formula	symmetry	system	expt.	theory	remark	theoretical band gap [eV]
Ta₂NbW₁₃	Amm2	-	-	r2SCAN meta-GGA	-	0.00
Nb₂FeGa₃	P6₃/mmc	-	-	HISS	-	0.00
BaMg5Pt2	Immm	(010) surface, 12.2 Å film	-	r²SCAN+SOC	-	0.00
GaAl3P2As2	P3m1	-	-	TASK	-	2.30
YTaO₄ (yttrium tantalate)	Pmn2₁	(100) surface, film 10.6 angstroms in thickness	YTaO4 (phase not stated): optical gap = 5.1 eV (undoped, absorption and luminescence spectra)	r2SCAN meta-GGA	doubtful: the cells may differ in a second way, such as a distortion that only some of them made, so their differences needn't come from the stated change	3.26
GaB₂As₂Sb	Imm2	(100) surface, film 5.3 angstroms in thickness	-	r2SCAN meta-GGA	-	0.00
TaNbMoP₃	Amm2	(010) surface, film 8.1 angstroms in thickness	-	HSE06 hybrid DFT	-	0.00
Ni5Sn	Cmmm	(100) surface, 3.7 Å film	-	PBEsol+SOC	-	0.00
ordered Ga₀.₅Al₀.₅Bi	I4̄2d	-	-	HSE12	-	0.00
Cu2GeSSe2	Imm2	(100) surface, 11.7 Å film	-	GGA-PBEsol	-	0.00
La2Ni3Si2	C2/m	(001) surface, 17.8 Å film	-	HSE06 hybrid DFT	-	0.00
BaB6	Pm-3m	-	-	HSE12s	-	0.30